Computed values

We ran r²SCAN+rVV10 on the reaction Hf(NMe2)4 → Hf(NMe2)3* + NMe2* (Hf(NMe2)4 = tetrakis(dimethylamido)hafnium) at a full inhibitor layer of (dimethylamino)trimethylsilane (bound by SiMe3(NMe2) + H* → SiC3H9* + C2H7N; 2.8 per nm²) on hydroxylated wurtzite ZnO(0001) (5.6 bridging OH/nm²) (A = 1.44 nm² per cell) (remark: an unconfirmed saddle; the polar slab has an unscreened field) and found that its Bader charge of the reacting Zn atom at the transition state is 1.30 e, its Bader charge of the reacting O atom at the transition state is -1.24 e, its Bader charge of the reacting Hf atom at the transition state is 2.44 e and its Bader charge of the reacting N atom at the transition state is -1.25 e.
We ran r²SCAN+rVV10 on the reaction ZnEt2 → ZnEt* + Et* (ZnEt2 = diethylzinc) at a full inhibitor layer of butanethiol (bound by BuSH → C4H9S* + ½ H2; 5.9 per nm²), less one molecule per cell, on bare Mo(110) (1.54 nm² cell) and found that its Bader charge of the reacting Zn atom at the transition state is 0.40 e and its Bader charge of the reacting C atom at the transition state is -0.36 e.